| Formula | Space group | measured | Theory | Remark | Result |
|---|---|---|---|---|---|
| Al2PAs | P3m1 | - | PBEsol | - | density 3.065 g cm⁻³; average nearest-neighbor distance 2.395 angstrom; cell parameter a 3.934 angstrom; unit cell dimension c 6.463 angstrom; mean distance between the aluminum site and the 4 closest atoms 2.414 angstrom |
| GeBi2Te4 | I-4m2 | GeBi2Te4 (R-3m): formation enthalpy -0.169 eV/atom | r2SCAN | doubtful: it includes the strain energy of another functional's geometry | enthalpy of formation -0.06 eV per atom |